Computed values

formula	symmetry	theory	atomic volume [Å³/atom]
Ag<sub>2</sub>InAl	C2/m	DFT (r2SCAN)	18.7
Au<sub>5</sub>In<sub>4</sub>Ga	P1	DFT (r2SCAN)	20.8
PdSc<sub>7</sub>Br<sub>12</sub>	R-3	r2SCAN+rVV10	26.4
C<sub>6</sub>H<sub>22</sub>N<sub>4</sub>OS<sub>3</sub>Sn	P-1	r2SCAN+rVV10	9.5